Crystal, Case, Functional, Remark, per-cell infrared absorption intensity for light polarized normal to the surface [km/mol]
"SiO2 (amorphous, surface OH: 4.1 nm⁻²)", "band of the C-C stretch of CH3 bonded to C (mixed with the N-C stretch of CH3 bonded to N; one mode per cell) at the reacting site before the step O-H* + O-Hf(NEtMe)3* → (O)2Hf(NEtMe)2* + HNEtMe (earlier: Hf(NEtMe)4 binds at O-H and loses NEtMe as HNEtMe), 1.5 nm² cell", rev-vdW-DF2, "not checked against measurements; one small patch, and a learned potential made the glass", 3.4
otherwise H-covered Si(110), "band of the bend of SiH bonded to three Si (4 modes per cell) at the reacting site after the step Cl* + H* → HCl(g) (at two bonded surface atoms (Ge-Cl and Ge-H)), 1.3 nm² cell", rev-vdW-DF2, not checked against measurements; the product may have lower forms, 1.7